{"formula": "K₂CdTiO₄", "sg": "I-4", "xc": "MACE-MPA-0+D3(BJ) (machine-learned potential)", "remark": "without LO-TO splitting", "maximum zone-center phonon frequency (no LO-TO splitting) [cm^-1]": 713}
{"formula": "ordered HgGe₀.₅Si₀.₅P₂", "sg": "I-4", "xc": "PET-OMat-S (machine-learned potential)", "bulk modulus B [GPa]": 69}